Calculated properties

With PBEsol on HSE06 geometries, we obtain for Li_Ga-F_O in β-Ga2O3 (charge 0, spin 1/2, on the Ga site with 4 O at a mean 1.84 Å and the O site with 3 Ga at a mean 1.91 Å, about C1 symmetry, nucleus: O with 3 Ga at 1.85 to 1.99 Å, 2.54 Å from the atom with the most spin) an a_iso(¹⁷O) of -21.0 MHz, an A_dip(¹⁷O) (A∥ = A_iso + 2A_dip) of -28.0 MHz, a ¹⁷O quadrupole coupling constant of 2.72 MHz and a net spin within the atom's Voronoi cell of 0.174 electrons.
With r2SCAN on HSE06 geometries, we obtain for Os on Zr's site in monoclinic ZrO2 [P21/c] (charge 0, spin 1, about C1 symmetry, nucleus: O with 1 Os at 2.05 Å and 3 Zr at 2.18 to 2.33 Å, 2.05 Å from the atom with the most spin) (remark: in a test radical the isotropic part was over 25% off the all-electron value) an a_iso(¹⁷O) of -9.50 MHz and an A_dip(¹⁷O) (A∥ = A_iso + 2A_dip) of 3.66 MHz.
With PBEsol on HSE06 geometries, we obtain for Ta_Hf-Al_Hf in monoclinic HfO2 [P2_1/c] (charge +1, spin 1/2, about C1 symmetry, nucleus: O with 1 Al at 2.08 Å and 2 Hf at 2.28 to 2.31 Å, with the most spin) (remark: a lower, rearranged state exists) an a_iso(¹⁷O) of -24.3 MHz, an A_dip(¹⁷O) (A∥ = A_iso + 2A_dip) of -86.1 MHz, a ¹⁷O quadrupole coupling constant of -8.43 MHz and a net spin within the atom's Voronoi cell of 0.594 electrons.
With DD-PBE0 on HSE06 geometries, we obtain for S_O in ordered Hf0.5Zr0.5O2 [Pc] (polar orthorhombic phase, Hf and Zr in alternate (001) planes, charge -1, spin 1/2, on the O site with 1 Hf and 2 Zr at a mean 2.11 Å, about C1 symmetry, nucleus: O with 2 Zr at 2.13 to 2.14 Å and 2 Hf at 2.15 to 2.20 Å, 2.13 Å from the atom with the most spin) an a_iso(¹⁷O) of 1.10 MHz, an A_dip(¹⁷O) (A∥ = A_iso + 2A_dip) of -5.81 MHz, a ¹⁷O quadrupole coupling constant of -1.07 MHz and a net spin within the atom's Voronoi cell of 0.071 electrons.
Calculations on Re_Ti in rutile TiO2 [P4_2/mnm] (charge 0, spin 3/2, about D2h symmetry, nucleus: O with 2 Ti at 1.95 Å and 1 Re at 2.00 Å, 2.0 Å from the atom with the most spin, mean of 4 alike) with r2SCAN on HSE06 geometries (remark: in a test radical the isotropic part was over 25% off the all-electron value) yield an a_iso(¹⁷O) of -2.99 MHz and an A_dip(¹⁷O) (A∥ = A_iso + 2A_dip) of 1.97 MHz.
With PBEsol on HSE06 geometries, we obtain for N_O-F_O in alpha-Al2O3 (charge -1, spin 1/2, about C1 symmetry, nucleus: O with 4 Al at 1.82 to 2.01 Å, 3.46 Å from the atom with the most spin) (remark: this charge is never the stable one) an a_iso(¹⁷O) of -27.8 MHz, an A_dip(¹⁷O) (A∥ = A_iso + 2A_dip) of -0.80 MHz, a ¹⁷O quadrupole coupling constant of 1.77 MHz and a net spin within the atom's Voronoi cell of 0.019 electrons.
Calculations on Ga on Si's site next to interstitial Li in alpha-quartz SiO2 [P3221] (charge +1, spin 1/2, about C1 symmetry, nucleus: O with 1 Si at 1.70 Å and 1 Ga at 1.93 Å, with the most spin) with PBEsol on HSE06 geometries (remark: HSE06, which gave the structure, may spread the hole too far) yield an a_iso(¹⁷O) of -18.8 MHz, an A_dip(¹⁷O) (A∥ = A_iso + 2A_dip) of -75.7 MHz, a ¹⁷O quadrupole coupling constant of -6.02 MHz and a net spin within the atom's Voronoi cell of 0.511 electrons.
With hybrid DFT (HSE06), we obtain for Vac_O-Cu_Zn in ZnO (charge 0, spin 1/2, about Cs symmetry, nucleus: O with 4 Zn at 1.97 to 2.01 Å, 3.12 Å from the atom with the most spin) (remark: this charge is never the stable one) an a_iso(¹⁷O) of -1.77 MHz, an A_dip(¹⁷O) (A∥ = A_iso + 2A_dip) of -1.09 MHz, a net spin within the atom's Voronoi cell of 0.005 electrons and a p contribution to the site's PAW-sphere spin magnetisation of 0.004 electrons.